Simulation summary

HSE06 on r2SCAN geometries predicts that a Ga atom (bonded to 4 O; 3.54 Å from the defect) at an O vacancy holding two H (charge 0; as two H on metals; the missing O was bonded to 3 Ga; nearest metals Ga at 1.7 Å, Ga at 1.9 Å, Ga at 2.3 Å, Ga at 3.3 Å and Ga at 3.4 Å) in gallium zinc oxide (amorphous, 5 Ga per 1 Zn) (remark: such values missed their lab check; a learned potential made the glass) has a ⁷¹Ga quadrupolar coupling constant C_Q of 13.3 MHz.